Computed values

Fr₂Li₂ZnCuPo₄ (C222, no. 21); DFT-r2SCAN; average nearest-neighbor distance around Cu (CN = 4) 2.768 angstrom
CuAgAl₂Br₈ (C2, no. 5); DFT-r2SCAN; average nearest-neighbor distance around Cu (CN = 4) 2.462 angstrom; average nearest-neighbor distance around Ag (CN = 4) 2.700 angstrom
Sc2CuRh3Si4 (C222); DFT-r2SCAN; average nearest-neighbor distance around Cu (CN = 4) 2.361 angstrom
Pr₂CoCu₃B₄ (C222, no. 21); DFT-PBEsol; average nearest-neighbor distance around Cu (CN = 4) 2.118 angstrom
CuAg₃Ge₂Se₂Te₄ (P1, no. 1); DFT-r2SCAN; average nearest-neighbor distance around Cu (CN = 4) 2.538 angstrom